crystal; space group; system; theory; remark; result
Rh-Ag-Zn compound RhAg2Zn5; I4/mmm; (100) slab, film 7.8 angstroms in thickness; PBEsol; -; surface energy γ 1.3 J m⁻²
Ru-Ni-Cu-Al compound RuNiCu2Al4; Amm2; cadmium-on-aluminum substitution (site 1 of 2), 1 in every 16 substituted; PBEsol; -; mean density of states in a window of roughly ±0.4 eV centred on EF 0.320 states/eV per atom
B2CLa; R-3m; neutral carbon antisite on the boron site, vs. pure elements, 48 atoms/cell; HSE06; doubtful: it includes the strain energy of another functional's geometry; energy of formation 0.8 eV
AsC2Hf4Sn; P-6m2; -; PBEsol; -; mean density of states in a window of roughly ±0.4 eV centred on EF 0.340 states/eV per atom
Ba-Au-Ga compound BaAuGa2; R-3m; (11-20) slab, film 4.4 angstroms in thickness; PBEsol; -; vacuum work function 3.6 eV
tantalum sulfide Ta5S8; -; niobium-on-tantalum substitution (site 1 of 3) in a sheet, 1 in every 10 substituted; PBEsol; -; vacuum work function 5.8 eV
At2Cl2Cs2Pb; I4/mmm; neutral hydrogen in an interstitial position, 35-atom supercell; EV93; -; net spin magnetisation per cell 1 μB
Ca4PBr5; C2/m; (010) surface, 6.2 Å film; r²SCAN+SOC; -; ionization energy 4.2 eV